First-principles data

When the reaction Hf(NEtMe)4 → C12H31HfN4* + H* (by C-H scission; Hf(NEtMe)4 = tetrakis(ethylmethylamido)hafnium) at a full inhibitor layer of bis(dimethylamino)dimethylsilane (bound by SiMe2(NMe2)2 → SiC6H17N2* + ½ H2; 1.9 per nm²) on clean Ru(0001) (slab cell with a surface area of 1.57 nm²) is calculated with r2SCAN+rVV10 (remark: not checked against measurements; the inhibitors move aside, over an unknown barrier), the ETS relative to the separated reactants is 0.42 eV, the reaction barrier from the adsorbed state is 1.25 eV, the inhibitor-induced shift in transition-state energy (inhibited minus uninhibited surface, each at its best site) is 3.88 eV and the ΔE, separated reactants → adsorbed products is -0.38 eV. When an O atom (bonded to 2 Ga and 1 Zn; 2.56 Å from the defect) at interstitial H (charge -1; as H on metal; nearest metals Ga at 1.7 Å, Zn at 1.7 Å, Ga at 3.0 Å, In at 3.3 Å and Ga at 3.4 Å) in amorphous-phase InGaZnO4 is calculated with r2SCAN (remark: such values missed their lab check; a learned potential made the glass; the structure isn't a minimum in HSE06; usually not the lowest form at this charge), the ¹⁷O quadrupole coupling constant (C_Q) is 5.18 MHz and the quadrupolar asymmetry parameter ηQ is 0.52. When the reaction O-H* + PH2(tBu) → O-PH(tBu)* + H2 (PH2(tBu) = (tert-butyl)phosphine) on model SiOCH: methylated a-SiO2, 2.8 Si-CH3 nm⁻², 1.4 OH nm⁻² (supercell area 1.45 nm², p_gas = 10 Pa) is calculated with transition-state theory on rev-vdW-DF2//r2SCAN+rVV10 (remark: this method missed its lab check on sticking probabilities; one patch of a glass that a learned potential made; the slab may have a lower form; with estimated vibrations), the log10 of the net turnover frequency in s⁻¹ at 150 °C, neglecting competing reactions is -26.6, the log10 of the net turnover frequency in s⁻¹ at 250 °C, neglecting competing reactions is -21.8, the log10 of the net turnover frequency in s⁻¹ at 350 °C, neglecting competing reactions is -18.5 and the log10 of the net turnover frequency in s⁻¹ at 450 °C, neglecting competing reactions is -16.1. When the reaction PH2(tBu) → PH(tBu)* + H* (opening one of the surface's Si-Si bonds; PH2(tBu) = (tert-butyl)phosphine) on Cl-terminated Si(100)-(2×1), one Cl per surface dimer atom (slab cell with a surface area of 1.18 nm²) is calculated with optB88-vdW//r2SCAN+rVV10 (remark: not checked against measurements), the ΔE, separated reactants → adsorbed products is 0.25 eV. We ran r2SCAN+rVV10 on the reaction O-H* + Hf(NMe2)4 → O-Hf(NMe2)3* + HNMe2 (Hf(NMe2)4 = tetrakis(dimethylamido)hafnium) at a full inhibitor layer of ethanethiol (bound by EtSH + OH* → C2H5S* + H2O; 3.3 per nm²), less one molecule per cell, on non-crystalline HfO2 with 6.7 surface OH groups per square nanometer (slab cell with a surface area of 1.19 nm²) (remark: an unconfirmed saddle; one patch of a glass that a learned potential made) and found that its q_Bader of the reacting O atom at the transition state is -1.34 e, its q_Bader of the reacting H atom at the transition state is 0.44 e, its q_Bader of the reacting Hf atom at the transition state is 2.41 e and its q_Bader of the reacting N atom at the transition state is -1.17 e. When the reaction NH2* + benzotriazole → C6H4N3* + NH3 on amorphous Si3N4 with 4.3 NH2 and 4.3 NH per nm² (1.16 nm² cell) is calculated with HSE06-D3(BJ)//r2SCAN+rVV10 (remark: not checked against measurements; its edge-sharing tetrahedra may be unusually reactive; one patch of a glass that a learned potential made; the slab has a lower form), the ΔE, separated reactants → adsorbed products is -0.76 eV, the reaction energy from the separated reactants to the separated products is -0.23 eV and the byproduct desorption energy, E_des is 0.54 eV. When a C atom (bonded to H and 2 C) of intact adsorbed acetylacetone (enol) on (110) surface of molybdenum with a 2×1 superstructure of oxygen in threefold hollows at half-monolayer coverage (θ = 0.89 nm⁻²) is calculated with r2SCAN ΔSCF on r2SCAN+rVV10 geometries (remark: its lab check passed, but had no case like this; at best metastable, as a reacted form is lower), the EB(C 1s) (EF = 0, calibrated to one experimental line) is 284.34 eV.